First-principles data

Within r2SCAN+rVV10, a free-standing (100) film of 8 cation layers cut from tetragonal (P42/nmc) Hf0.5Zr0.5O2 (indexed on a 3.6 × 3.6 × 5.2 Å cell, Hf and Zr in alternate planes, 1×2 cell, bare) (remark: not checked against measurements; the film left that phase as it relaxed, and what it became depends on the search) is found to have an excess stress per face along the cell's 5.18 Å edge (positive if tensile) of -6.97 N/m, an excess stress per face perpendicular to the cell's 5.18 Å edge (positive if tensile) of 9.73 N/m and a magnitude of the shear excess stress per face along the cell's 5.18 Å edge of 0.03 N/m.